Calculated properties

r2SCAN+rVV10 with HSE06 band edges gives F-43m YNiSb(110) on C2/c LuNbO4(110) a valence band offset ΔEv (positive if lower in LuNbO4) of 3.99 eV and a conduction band offset ΔEc (positive if lower in LuNbO4) of -0.81 eV. r2SCAN+rVV10 with HSE06 band edges predicts that the rhombohedral CdCN2(11-20)/orthorhombic LaScO3(100) interface has a valence band offset ΔEv (positive if lower in LaScO3) of 0.92 eV and a conduction band offset ΔEc (positive if lower in LaScO3) of -1.32 eV. HSE06 predicts that the tetragonal CdSiAs2(110)/tetragonal AgGaS2(110) interface, fit 2 (remark: this method missed its lab check) has a valence band offset ΔEv (positive if lower in AgGaS2) of 1.12 eV and a conduction band offset ΔEc (positive if lower in AgGaS2) of 0.31 eV. HSE06 predicts that I-42d AgInSe2(110) on F-43m GaSb(110) (remark: not checked against measurements) has a valence band offset ΔEv (positive if lower in GaSb) of -1.11 eV and a conduction band offset ΔEc (positive if lower in GaSb) of -0.87 eV. r2SCAN+rVV10 with HSE06 band edges predicts that Fm-3m NaBr(110) on F-43m BeS(110) has a valence band offset ΔEv (positive if lower in BeS) of -1.74 eV and a conduction band offset ΔEc (positive if lower in BeS) of -0.48 eV. r2SCAN+rVV10 with HSE06 band edges gives the tetragonal Sm2O2Te(103)/tetragonal AlInP2(100) [zincblende (110)] interface (remark: 4f levels left out) a valence band offset ΔEv (positive if lower in AlInP2) of -0.22 eV and a conduction band offset ΔEc (positive if lower in AlInP2) of -0.38 eV. r2SCAN+rVV10 with HSE06 band edges gives the tetragonal ScVO4(100)/trigonal Pr2O3(0001) interface (remark: 4f levels left out) a valence band offset ΔEv (positive if lower in Pr2O3) of -1.20 eV and a conduction band offset ΔEc (positive if lower in Pr2O3) of -2.25 eV. r2SCAN+rVV10 with HSE06 band edges predicts that the trigonal SiO2(10-10)/orthorhombic RuAs2(010) interface has a valence band offset ΔEv (positive if lower in RuAs2) of -3.04 eV and a conduction band offset ΔEc (positive if lower in RuAs2) of 3.83 eV.